According to PET-MAD-S 1.6 (machine-learned potential), ordered PbS<sub>0.5</sub>Se<sub>0.5</sub> (No. 123) has a volume per atom of 28.2 Å3/atom.
According to r2SCAN+D3(BJ)-ATM, Sc<sub>3</sub>GaO<sub>6</sub> (No. 146) (10 GPa) has a volume per atom of 11.2 Å3/atom.
At the PET-OMAD-S (machine-learned potential) level, Zn3S2Se (P3m1) (+3% biaxial strain in the (0001) plane) shows a volume per atom of 21.1 Å3/atom.
At the PET-OMat-S+D3(BJ) (machine-learned potential) level, Ga<sub>3</sub>AlP<sub>2</sub>As<sub>2</sub> (No. 8) ([001] axis strained uniaxially by -1.5%) shows a volume per atom of 21.3 Å3/atom.